Calculations on Pt7Ag4 (C2/m) with DFT-r2SCAN yield a magnetization M of 0.00 μ_B/atom.

Calculations on AgMg2GaSe4 (Pmn2_1) with DFT-r2SCAN yield a magnetization M of 0.00 μ_B/atom.

With r2SCAN+U, we obtain for TiVO4 (C222_1) a magnetization M of 0.17 μ_B/atom.

With r2SCAN+U, we obtain for NiTiWO6 (P4_2nm) a magnetization M of 0.00 μ_B/atom.

Calculations on TaCo4Ga3 (I4/mmm) with DFT-r2SCAN yield a magnetization M of 0.34 μ_B/atom.

With HSE06+D3, we obtain for Ga2S3 (gallium sesquisulfide) (P-3m1) a magnetization M of 0.00 μ_B/atom.

With DFT-r2SCAN, we obtain for HgTi3N2 (P63/mmc) a magnetization M of 0.00 μ_B/atom.

Calculations on NaMgAl3 (I-4m2) with DFT-r2SCAN yield a magnetization M of 0.00 μ_B/atom.

With DFT-r2SCAN, we obtain for Ga2AlAsSe3 (P1) a magnetization M of 0.00 μ_B/atom.

With DFT-r2SCAN, we obtain for Ga3VO7 (R3m) a magnetization M of 0.00 μ_B/atom.

With DFT-r2SCAN, we obtain for Al11S16 (P-4m2) a magnetization M of 0.00 μ_B/atom.

With DFT-r2SCAN, we obtain for ZnAlSbTe (R3m) a magnetization M of 0.00 μ_B/atom.

With DFT-r2SCAN, we obtain for UIr3B2 (P6/mmm) (remark: the magnetic order is undecided) a magnetization M of 0.00 μ_B/atom.

Calculations on Y2O2Se (P-3m1) with DFT-r2SCAN yield a magnetization M of 0.00 μ_B/atom.

With DFT-r2SCAN, we obtain for TcFe5 (P-3m1) a magnetization M of 0.00 μ_B/atom.

Calculations on Sc5Bi4Se (I4/mmm) with r2SCAN+rVV10 yield a magnetization M of 0.00 μ_B/atom.

Calculations on VCoSb (F-43m) with DFT-r2SCAN yield a magnetization M of 0.33 μ_B/atom. When it is measured, the saturation moment per atom is 0.06 μB (C1b, annealed at 850 C, weak itinerant ferromagnet, static magnetization).

Calculations on Ho3ScO6 (R-3) with r2SCAN+rVV10 (remark: 4f moments left out) yield a magnetization M of 0.00 μ_B/atom.

Calculations on RuSb3O7 (C2) with DFT-r2SCAN yield a magnetization M of 0.00 μ_B/atom.

Calculations on ScTi2Sn (Cmcm) with DFT-r2SCAN yield a magnetization M of 0.00 μ_B/atom.

With r2SCAN+rVV10, we obtain for Sc5BSe4 (R-3m) a magnetization M of 0.00 μ_B/atom.

Calculations on Rh5B2 (C2/c) with DFT-r2SCAN yield a magnetization M of 0.00 μ_B/atom.

With rev-vdW-DF2, we obtain for Cs3ReO4 (I-42m) a magnetization M of 0.00 μ_B/atom.

With r2SCAN+rVV10, we obtain for Pt2InSe3 (P-3m1) a magnetization M of 0.00 μ_B/atom.